| Crystal | Space group | Case | Theory | Remark | Result |
|---|---|---|---|---|---|
| BaSrAuGe3 | Fmmm, orthorhombic | (011) surface plane | r²SCAN | - | vacuum work function 2.48 eV |
| CdGa4Bi4S | R3m, rhombohedral | - | r2SCAN+rVV10 | - | net magnetization 0.00 μB per atom |
| Ba5Bi3O | I4/mcm, tetragonal | - | r2SCAN+rVV10 | - | bulk elastic modulus 29 GPa |
| Nd2Fe4Rh13 | R3m, rhombohedral | (10-11) surface plane | r²SCAN | - | surface energy γ 1.82 J m⁻² |
| La3NiIr2 | Cmcm, orthorhombic | - | r²SCAN | - | net magnetization 0.00 μB per atom |
| Pt11ZrS24 | R-3, rhombohedral | - | rev-vdW-DF2 | - | net magnetization 0.00 μB per atom |
| Sc3Cu4Ge4 | Immm, orthorhombic | - | r2SCAN+rVV10 | - | E_form -0.63 eV atom⁻¹ |
| Rb2GeTe5 | I4/mcm, tetragonal | - | r²SCAN | - | atomic volume 37.2 A^3/atom |
| Zr2CoNi6 | C2/m, monoclinic | - | r²SCAN | - | bulk elastic modulus 188 GPa |
| NdAgSn | P6_3mc, hexagonal | - | r2SCAN+rVV10 | 4f moments left out | net magnetization 0.00 μB per atom |
| Mg4Te3S | Pmm2, orthorhombic | - | QSGW with the vertex | - | QP energy gap at the vertex-corrected QSGW level 3.49 eV; minimum direct band gap from QSGW with vertex corrections 3.57 eV |
| K2Li2SnTe4 | Ibam, orthorhombic | - | r2SCAN+rVV10 | - | atomic volume 33.1 A^3/atom |